[DFT-r2SCAN] non-crystalline In–Ga–Zn oxide with [In]:[Ga]:[Zn] = 2:1:3, O atom (bonded to 2 In and 2 Zn; 2.92 Å from the defect) at an O vacancy (charge 0; the missing O was bonded to 2 In and 2 Zn; nearest metals Zn at 1.6 Å, In at 1.7 Å, In at 2.4 Å, Zn at 2.4 Å and Zn at 3.7 Å) (remark: not checked against measurements; a learned potential made the glass; with the core hole its sign may differ): O 1s BE shift (initial state only) vs. mean O BE of the defect-free film = 0.10 eV, initial-state O 1s core-level binding energy shift relative to the same atom in the defect-free structure = 0.16 eV
[RPBE//rev-vdW-DF2] reaction ZrCp2* → Zr(Cp)* + (Cp)* on Si-terminated ZrSi2(021) (axes c < a < b) (remark: DFT didn't follow the whole path): forward activation barrier from the adsorbed reactant = 1.11 eV
[HSE06-D3(BJ)//r²SCAN+rVV10 with a ωB97M-V cluster correction] (0001) face of 4H-SiC with one hydrogen atom bonded to every surface silicon atom, etch step (*C)3SiH + Br(g) → (*C)3Si• + HBr(g) (Br• taking H), 0.98 nm² supercell (remark: r2SCAN+rVV10 missed its lab check on barriers; no saddle was found; on the hexagonally stacked one of this polytype's two terraces; semilocal DFT tends to lower or remove radicals' barriers): Ea (from the adsorbed state) = 0.57 eV
[DFT-r2SCAN] an extra O atom in amorphous Ta50N32O18, in one cell, at the most stable site, with nearby atoms Ta 2.00, Ta 2.09, Ta 2.11, Ta 2.17 Å away (remark: a learned potential made the glass): atoms-in-molecules (AIM) net charge on the O atom = -1.28 e, approx. partial volume V_O = 5.6 Å3, Δr_max over all host atoms (found for N) = 0.72 Å
[DFT-r2SCAN] cubic Si (Fd-3m, no. 227), decohesion at a (111) layer of sulfur atoms substituting for silicon, 1.95 S atoms/nm² (1 per 4 primitive surface cells), charge-neutral supercell, cleaved between atomic layers 2.36 Å apart: largest site magnetic moment with the two halves pulled rigidly apart by 1.4 Å = 0.20 Bohr magnetons, largest site magnetic moment with the two halves pulled rigidly apart by 2.2 Å = 0.26 Bohr magnetons, maximum atomic moment m_max in the large-separation limit of rigid cleavage = 0.26 Bohr magnetons
[PBE0-D3(BJ)//ωB97X-D3(BJ)] gas-phase dissociative electron attachment e⁻ + Al(MeCp)Me → Al(MeCp) + CH3⁻ (remark: not checked against measurements): thermochemical threshold at 0 K = 1.21 eV
[RPBE-D3//r²SCAN+rVV10] 1,3-dimethylimidazol-2-ylidene adsorbed on bare monoclinic WO3(001), non-dissociative adsorption, θ = 0.92 nm⁻² (remark: a self-trapped state could be lower; the gap nearly closes, so it's sensitive to the cell and method): adsorption energy, defined as E(adsorbate/surface) − E(surface) − E(free adsorbate) = -2.63 eV
[DFT-HSE06] Cl on O's site in amorphous In-Ga oxide (In:Ga = 3:1), at an O site originally bonded to Ga at 1.89 Å, Ga at 1.98 Å, In at 2.15 Å, In at 2.45 Å, Fermi level at the conduction band minimum, against ½Cl2 and ½O2 (remark: a learned potential made the glass; not checked against measurements; one site in one model): E^f (q = +1) = 2.08 eV
[r²SCAN+rVV10] α-cristobalite SiO2(101) with 4.9 ≡Si-OH per nm² (one OH per surface Si bearing it), etch step (*CH2)(*O)2SiF + H(g) → (*O)2SiHF + *CH2• (H• breaking the Si-C back bond, from the Si side; CH2 in place of one of the site's O neighbours), surface unit cell of 1.63 nm²: r(Si–H) for the newly formed bond, product = 1.45 Å
[transition-state theory on HSE06-D3(BJ)//r²SCAN+rVV10] amorphous MoO3 with 4.1 OH/nm² (model of the native oxide on Mo), reaction hexyne → C6H10* (in which its C bonds to the surface's O; hexyne = 3-hexyne), 1.46 nm² supercell, gas pressure 10 Pa (remark: r2SCAN+rVV10 missed its lab check on sticking probabilities; one patch of a glass that a learned potential made; the path was followed in a higher electronic state; with estimated vibrations): log10 of the rate constant from the adsorbed state in s⁻¹ at 250 °C = -0.7
[r²SCAN on r²SCAN+rVV10 geometries] free-standing (101) slab of polar orthorhombic (Pca21) HfO2 with 8 cation layers, polar axis along c, under +1.5% biaxial strain, 1 OH⁻ adsorbed on the positive surface and 1 H⁺ on the negative surface per 37 Å² cell (remark: not checked against measurements; sensitive to the arrangement of H): vacuum-level shift on going from the negatively to the positively polarised face = 1.64 eV
[DFT-r2SCAN] amorphous In-Zn oxide (In:Zn = 5:1), O atom (bonded to 4 In; 3.10 Å from the defect) at interstitial H (charge -1; as a hydroxyl; nearest metals In at 2.5 Å, In at 2.6 Å, In at 2.6 Å, In at 2.7 Å and In at 3.0 Å) (remark: such values missed their lab check; a learned potential made the glass; it may ionize in a larger cell; metals trap two of the electrons, and in HSE06 such forms are almost never as stable as charge +1; includes a lasting rearrangement of the glass): NQCC C_Q for ¹⁷O = -3.42 MHz, electric field gradient asymmetry parameter = 0.50
[RPBE//r²SCAN+rVV10] hydroxylated α-Al2O3(0001), with 15.3 bridging OH per nm², reaction O-H* + Ir(acac)3 → O-Ir(acac)2* + Hacac (first ligand exchange), 1.37 nm² cell (remark: r2SCAN+rVV10 missed its lab check on barriers; a higher saddle may lie on the way): overall activation energy, largest rise from any state to a later one, with desorption included = 3.48 eV
[PBEsol (partly with r²SCAN force constants) + T-matrix and Boltzmann transport] zinc-blende InP (F-43m, no. 216), B at the In position (B(In)), charge q = 0, n_def = 1×10²⁰ cm⁻³ (remark: the same calculation in r2SCAN missed its lab check): mean phonon-defect scattering rate τ⁻¹ at 0.5 THz from the mass perturbation VM alone = 0.046 ns⁻¹, mean phonon-defect scattering rate τ⁻¹ at 1 THz from the mass perturbation VM alone = 0.82 ns⁻¹, mean phonon-defect scattering rate τ⁻¹ at 1.5 THz from the mass perturbation VM alone = 5.5 ns⁻¹, mean phonon-defect scattering rate τ⁻¹ at 2 THz from the mass perturbation VM alone = 27 ns⁻¹, mean phonon-defect scattering rate τ⁻¹ at 3 THz from the mass perturbation VM alone = 210 ns⁻¹
[scalar-relativistic r²SCAN] single gas-phase pair of neutral P and Ge atoms, lowest electronic state found, relative to the separated-atom limit (remark: not checked against measurements): interaction energy ΔE_int at 1.1 Å = 47.35 eV, interaction energy ΔE_int at 1.2 Å = 30.27 eV, interaction energy ΔE_int at 1.3 Å = 18.47 eV, interaction energy ΔE_int at 1.4 Å = 10.33 eV, interaction energy ΔE_int at 1.5 Å = 4.836 eV, interaction energy ΔE_int at 1.6 Å = 1.241 eV
[RPBE on rescaled rev-vdW-DF2 geometries] As in place of one Al atom 1.1 Å below the Al-terminated Al3Ta(110) surface (remark: the same calculation in rev-vdW-DF2 missed its lab check on pure metals): As-on-Al defect formation energy E_f (chemical potentials: gas-phase AsH3 − 3/2 H2 for As, elemental solid for Al) = 0.22 eV, E_segr from a like site at 4.0 Å depth to this site (negative if exothermic) = -0.41 eV